Computed values

| Compound | Case | Functional | Binding energy of the two layers [J/m²] |
|---|---|---|---|
| MoSe2 (molybdenum diselenide) | two-dimensional crystal, bilayer, 180° twist, Se on top of Mo | PET-OMat-S+D3(BJ) (machine-learned potential) | 0.531 |
| WS2 (tungsten disulfide) | two-dimensional crystal, bilayer, 180° twist, S on top of S | PBE+D3(BJ) | 0.364 |